Calculated properties

Calculations on Ti3VO8 in #115 (+3% uniaxial deformation along [001]) with MACE-MPA-0 (machine-learned potential) yield a volume of 11.9 Å³/atom. Calculations on TiNb3Co8 in #115 with optB88-vdW yield a density of states within about 0.4 eV of the Fermi level of 1.556 states/eV per atom and a largest spin moment on one atom of 0.005 μB. Calculations on HfZr2GeO8 in #25 with HSEsol yield a calculated smallest direct gap of 2.213 eV. With PBE, we obtain for Mn2HgCd in Fm-3m (+1.2% uniaxial strain along [111]) a density of states within about 0.2 eV of the Fermi level of 0.578 states/eV per atom, a mean Fermi velocity of 4.124 10⁵ m/s, a largest spin moment on one atom of 3.779 μB, an energy relative to the unstrained cell of 1.077 meV/atom and a uniaxial stress, positive in tension of 1.693 GPa. Calculations on Cd3HgS2Se2 in Pm with Stillinger-Weber (force field) yield a shear modulus (Hill average) of 31.74 GPa, a Young's modulus (Hill average) of 80.58 GPa, a Poisson's ratio (Hill average) of 0.269, a longitudinal speed of sound in a polycrystal of 4.095 km/s, a transverse speed of sound in a polycrystal of 2.300 km/s and an elastic Debye temperature of 256.3 K. With SevenNet-0 (machine-learned potential), we obtain for Fe2Co3Ni in #8 ((100)-plane biaxial strain: +2.25%) a volume of 11.2 Å³/atom. Calculations on a sheet of ScSbSeTe2 with optB88-vdW (remark: doubtful) yield an electron affinity of 5.12 eV. Calculations on GeSi5C6 in P31m with PBEsol yield a volume of 10.7 Å³/atom. Calculations on AlB5As6 in #187 with PBE+D3(BJ) (remark: doubtful) yield an elastic constant C44 of 9.40 GPa and a Poisson's ratio (Hill average) of 0.241. With rVV10, we obtain for ScGe2GaTe5 in #156 ((0001)-plane biaxial strain: +2%) a volume of 29.9 Å³/atom. Calculations on WMo3S6Se2 in #8 (at a pressure of 6 GPa) with LDA (remark: doubtful) yield a mean electron mass of 0.44 m_e. Calculations on Sr2HfRuO6 in C2/m (-0.5% biaxial strain in the (100) plane) with PBEsol yield a volume of 12.6 Å³/atom. With PBEsol, we obtain for CuPt-ordered GaAlAs2 (-1.5% uniaxial deformation along [0001]) an energy relative to the unstrained cell of 2.053 meV/atom and a uniaxial stress, positive in tension of -1.892 GPa. Calculations on Ga5AlP6 in #21 ((001)-plane biaxial strain: +1.2%) with PBEsol yield a hole mass (harmonic mean over directions) of 0.234 m_e, an energy relative to the unstrained cell of 2.446 meV/atom and a mean in-plane stress, positive in tension of 1.594 GPa. With PBE+U, we obtain for LuCrO3 in R-3c a net moment of 0.00 μB/atom. Calculations on a 2D sheet of Mo2S3Se (uniaxial ε = -0.75% along the shortest lattice translation) with PBE yield an energy relative to the unstrained cell of 0.681 meV/atom and a uniaxial stress, positive in tension of -0.921 N/m. With PBEsol, we obtain for MgZnO2 in #160 an energy of formation of -2.08 eV/atom. Calculations on LaScHf2O7 in C2 (+1.6% uniaxial strain along [010]) with CHGNet 0.3.0 (machine-learned potential) yield a volume of 16.5 Å³/atom. With HSE06, we obtain for Sr2RuNbO6 in I4/m (-1.5% biaxial strain in the (001) plane) a net moment of 0.10 μB/atom. Calculations on AsAl3B4N8 in #25 with LDA (remark: doubtful: it includes the strain energy of another functional's geometry) yield an energy of formation of -0.61 eV/atom. With PET-OMat-S (machine-learned potential), we obtain for Cu2O in Pn-3m a lowest optical phonon at the zone centre (negative if imaginary) of 42.60 cm⁻¹. Calculations on titanium monoselenide (TiSe) in #221 with r2SCAN yield an energy of formation of -0.95 eV/atom. When TiSe (phase not stated) is measured, the formation enthalpy is -222 kJ/mol (298.15 K, provisional value, uncertainty 42 kJ/mol, phase homogeneity range uncertain, calorimetry). Calculations on titanium disulfide (TiS2) in #164 ((0001)-plane biaxial strain: -1.2%) with PBE+D3(BJ) yield a density of states within about 0.2 eV of the Fermi level of 0.202 states/eV per atom, a mean Fermi velocity of 3.654 10⁵ m/s, an energy relative to the unstrained cell of 3.150 meV/atom and a mean in-plane stress, positive in tension of -2.144 GPa. With BLYP, we obtain for HfMn4Al8 in #139 a density of states within about 0.4 eV of the Fermi level of 0.725 states/eV per atom.